{"formula": "single Sb adatom at an A step (with a square microfacet) of Pd(111)", "xc": "transition-state theory on PBEsol", "remark": "the same calculation in r2SCAN+rVV10 missed its lab check on barriers; the prefactor is assumed, and may be tenfold off", "frequency per pathway of exchange descent at the step edge at 25 °C [s⁻¹]": 2.7e+09, "frequency per pathway of exchange descent at the step edge at 100 °C [s⁻¹]": 1e+10, "frequency per pathway of exchange descent at the step edge at 250 °C [s⁻¹]": 4.8e+10}
{"formula": "single Al adatom at an A step (with a square microfacet) of Zr(0001)", "xc": "transition-state theory on RPBE with PBEsol's prefactor", "remark": "the same calculation in r2SCAN+rVV10 missed its lab check on barriers; the program warned about an electronic state; the slab's magnetism may be an artefact; the prefactor is assumed, and may be tenfold off; only a scale, as the barrier is under 3 kT", "frequency per pathway of exchange descent at the step edge at 400 °C [s⁻¹]": 2.1e+11}